crystal & symmetry & case & method & result \\
\hline
mercury(II) telluride (HgTe) & P4₂/mnm & (001) biaxial strain, ε_∥ = +1.5%, ε_⊥ = 0 & optPBE-vdW & strain energy per atom 3.278 meV atom⁻¹; average in-plane stress (σ_xx + σ_yy)/2 (tensile > 0) 0.864 GPa \\
ScPtNiCu & Pmmm & - & DFT-r2SCAN & electron-phonon resistivity at 300 K 15 uOhm cm \\
magnesium boronitride (Mg₃BN₃) & P4/mmm & biaxially strained by +1.6% in the (001) plane & DFT-HSE06 & calculated band gap 1.2 eV \\
Ca₂ZnNSb & P4/mmm & - & HSE12 & K_0 71 GPa \\